Computed values

Crystal; Case; Functional; Remark; Result
aminated (001) surface of monoclinic HfO2 with bridging NH2 and OH densities of 3.8 and 3.8 nm⁻², respectively; "HfCl4 adsorbed on a full inhibitor layer of aniline (bound by aniline + NH2* → C6H6N* + NH3; 3.8 per nm²), less one molecule per cell,, 10 Pa gas pressure, 1.06 nm² cell"; transition-state theory on optB88-vdW//r²SCAN+rVV10; "not checked against measurements; the slab has a lower form; with estimated vibrations"; log10(θ) at adsorption-desorption equilibrium for the intact molecule, 250 °C, reactions ignored 0.0
bare TiN(100) surface; "reaction Ru(chd)(CO)3 → Ru(chd)(CO)2* + CO* (Ru(chd)(CO)3 = tricarbonyl(1,3-cyclohexadiene)ruthenium) at a full inhibitor layer of ethanol (bound by EtOH → C2H5O* + ½ H2; 6.7 per nm²), less one molecule per cell,, 1.78 nm² surface unit cell"; r²SCAN+rVV10; an unconfirmed saddle; "reacting Ru-C distance at the transition state 2.77 angstrom; reacting C-Ti distance at the transition state 2.39 angstrom"
non-crystalline SiO2 with 4.1 surface OH groups per square nanometer; "tris(cyclopentadienyl)lanthanum adsorbed on a full inhibitor layer of (dimethylamino)trimethylsilane (bound by SiMe3(NMe2) + H* → SiC3H9* + C2H7N; 2.8 per nm²), less one molecule per cell,, 10 Pa gas pressure, 1.45 nm² cell"; transition-state theory on r²SCAN+rVV10; "not checked against measurements; one patch of a glass that a learned potential made; the slab has a lower form; with estimated vibrations"; log10(θ) at adsorption-desorption equilibrium for the intact molecule, 250 °C, reactions ignored -4.8